DFT results

Cr3AlMg2Te8 in P-4m2 | r2SCAN | density 5.54 g/cm³ | cohesive energy 3.00 eV/atom | states at Fermi level 0.251 per eV per atom
MoVCsCl6 in P3m1 | r2SCAN+U+rVV10 | density 2.95 g/cm³
CdI2-type TiCl2 in P-3m1 | r2SCAN+U+rVV10 | largest atomic moment 1.54 μB | magnetisation 0.00 T | lead of parallel spins over the best other order -30 meV per magnetic atom
Ni7V4Sb4 in P-42m | r2SCAN | largest atomic moment 1.99 μB | magnetisation 0.00 T | size of the spin polarisation at Fermi level 0.0 % | lead of parallel spins over the best other order -34 meV per magnetic atom
double perovskite AgTlCs2Br6 | r2SCAN+rVV10 | density 5.21 g/cm³ | energy above competing phases -7 meV/atom | cohesive energy 2.81 eV/atom | states at Fermi level 0.15 per eV per atom
Sc2BiGdO6 in Pmn21 | r2SCAN, quasi-harmonic to first order | mean linear thermal expansion at 300 K by r2SCAN 7.6 10⁻⁶/K | mean linear thermal expansion from 300 to 1000 K by r2SCAN 8.7 10⁻⁶/K | mean Grüneisen parameter at 300 K by r2SCAN 1.37 | thermal pressure coefficient at 300 K by r2SCAN 3.61 MPa/K
Y2Ni17 in R-3m | PBE | volume 13 Å³/atom
AgKTe in P63/mmc | HSE06 | theoretical band gap 1.4 eV
TaAg3S4 in Pmn21 | r2SCAN+rVV10 | density 5.74 g/cm³ | energy above competing phases 14 meV/atom | cohesive energy 4.30 eV/atom
NdLi7C2 in P4/mmm | optB88-vdW (remark: 4f moments left out) | net moment 0.0 μB/atom
C15 Mg2La | PBE | density 3.67 g/cm³ | energy above competing phases 3 meV/atom | cohesive energy 2.54 eV/atom | states at Fermi level 0.92 per eV per atom; vs lab value: density = 3.677 g/cm³
half-Heusler BiPtSc | r2SCAN+D4 | net moment 0.0 μB/atom